Compound, Case, Theory, Remark, Result
"Sb-doped 4H-SiC (P6₃mc, 3.0×10²¹ cm⁻³, 6.25% of Si sites substituted)", "charge-neutral periodic doping, quasicubic site bonded to 4 carbon atoms, cell fixed to the undoped r2SCAN lattice, dopant site symmetry 3m, no spin-orbit interaction", r2SCAN, "not checked against measurements; another form is close in energy, and other methods may prefer it", ratio of free-electron concentration to dopant concentration 1
"monoclinic Ga2O3 (β phase, C2/m) with a substitutional Ge density of 6.3×10²⁰/cm³ (1.67% of the Ga lattice sites)", "uncharged dopants in a regular array, each next to 4 oxygen atoms, r2SCAN lattice as before doping, mirror-only site symmetry, SOC ignored", TASK on r²SCAN geometries, "not checked against measurements; another form is close in energy, and other methods may prefer it", ratio of free-electron concentration to dopant concentration 1
"Hf-doped ZnO (P63mc, 2.08% of Zn sites substituted, 8.8×10²⁰ cm⁻³)", "periodic dopants in charge state q = 0, undoped lattice parameters from r2SCAN, w/o SOC", LAK on r²SCAN geometries, not checked against measurements, ratio of free-electron concentration to dopant concentration 2
"O-doped GaN (P63mc, 2.08% of N sites substituted, 9.2×10²⁰ cm⁻³)", "periodic dopants in charge state q = 0, undoped lattice parameters from r2SCAN, w/o SOC", HSE06 on r²SCAN geometries, not checked against measurements, ratio of free-electron concentration to dopant concentration 1; calculated host bandgap before doping 3.197 eV
"Ti-substituted ZnO (P63mc, Zn-site dopant fraction 2.78%, dopant concentration 1.2×10²¹ cm⁻³)", "periodic dopants in charge state q = 0, undoped lattice parameters from r2SCAN, w/o SOC", TASK on r²SCAN geometries, "not checked against measurements; one dopant per cell can't show mixed charge states; dopant states pin the Fermi level, so the carrier count is an estimate", ratio of free-electron concentration to dopant concentration 1.68
"monoclinic Ga2O3 (β phase, C2/m) with a substitutional H density of 9.5×10²⁰/cm³ (1.67% of the O lattice sites)", "r2SCAN cell dimensions of the dopant-free crystal, periodic neutral dopants, site 3-fold coordinated by Ga (1 of these tetrahedral), local point group m, spin-orbit effects excluded", LAK on r²SCAN geometries, "not checked against measurements; another form is close in energy, and other methods may prefer it", ratio of free-electron concentration to dopant concentration 1
"Hf-doped InGaZnO4 (R3m, 25% of Ga sites substituted, 3.1×10²¹ cm⁻³)", "Ga/Zn layer-ordered crystal, periodic neutral dopants, pristine r2SCAN cell, no SOC", TASK on r²SCAN geometries, not checked against measurements, ratio of free-electron concentration to dopant concentration 1
"Br-doped β-Ga2O3 (C2/m, 5.56% of O sites substituted, 3.2×10²¹ cm⁻³)", "periodic array of neutral dopants, site beside 3 Ga (1 of them tetrahedral), at the undoped r2SCAN lattice, no spin-orbit coupling", LAK on r²SCAN geometries, not checked against measurements; forms that distort the whole host were lower, ratio of free-electron concentration to dopant concentration 1